According to G0W0@ωB97X-D3(BJ)//ωB97X-D3(BJ), gaseous As(tBu)Cl2 (name: (tert-butyl)dichloroarsine) (remark: not checked against measurements) has a BE of occupied level 15 (levels counted from the highest, degeneracies grouped) of 22.8 eV, a BE of occupied level 16 (levels counted from the highest, degeneracies grouped) of 24.7 eV, a BE of occupied level 17 (levels counted from the highest, degeneracies grouped) of 25.4 eV and a BE of occupied level 18 (levels counted from the highest, degeneracies grouped) of 26.3 eV.